compound, symmetry, system, experiment, functional, remark, result
ordered Si0.5Ge0.5, P63mc, -, "Si0.5Ge0.5 (alloy, amorphous): optical gap 1.43 eV (film, hydrogenated a-Si,Ge:H, about 50 at.% Ge, magnetron sputtered, Tauc plot)", evGW0@r2SCAN, -, calculated band gap 1.08 eV
Ca4N4SeS, C2, -, -, DFT (PBEsol), -, volume 17.4 Å³ per atom
CuPtW, P-6m2, -, -, PET-OMAD-S (machine-learned potential), -, shear modulus (Hill average) 98.13 GPa; Young's modulus (Hill average) 261.6 GPa; elastic constant C11 429.2 GPa; elastic constant C12 230.4 GPa; elastic constant C13 110.8 GPa; elastic constant C33 587.1 GPa
ordered ZnS0.25Se0.5Te0.25, I-42m, -, -, r2SCAN meta-GGA, -, volume 23.2 Å³ per atom
Ge2LaMnPd, I-4m2, +2% biaxial strain in the (110) plane, -, r2SCAN meta-GGA, -, net magnetic moment 0.84 μB per atom
HfAsBi, P4/nmm, -, -, PET-MAD-S 1.6 (machine-learned potential), -, formation energy -0.26 eV per atom
CaRhGa3, I4mm, -, -, HSE06 hybrid DFT, -, density of states within about 0.2 eV of the Fermi level 0.442 states/eV per atom
AlBS4Zn, I-4, -, -, DFT (PBEsol), -, long-wavelength refractive index (mean over directions) 2.403; birefringence (extraordinary less ordinary index) 0.007
AgGeP, R3m, -, -, BEEF-vdW, -, lowest optical phonon at the zone centre (negative if imaginary) 69.25 cm⁻¹
InSn, P4/mmm, +2% uniaxial strain along [100], -, r2SCAN meta-GGA, "doubtful: the k-mesh, or the interpolation on it, may be too coarse", lattice constant c 5.221 Å; density 7.137 g/cm³; mean distance to the nearest neighbour 3.188 Å; shortest distance from Sn to its first shell of neighbours 3.188 Å; longest distance from Sn to its first shell of neighbours 3.467 Å; mean transverse strain -0.527 %
InRh2Ti, P4/mmm, -, -, PET-MAD-S 1.6 (machine-learned potential), doubtful: it relaxed to a cell whose proportions differ from the given one's by over 8%, shear modulus (Hill average) 47.15 GPa; Young's modulus (Hill average) 129.2 GPa; elastic constant C11 211.9 GPa; elastic constant C12 154.3 GPa; elastic constant C13 143.1 GPa; elastic constant C33 189.4 GPa
ordered Ba0.5Sr0.5Te, R-3m, -, -, PBEsol+D3, -, volume 38.0 Å³ per atom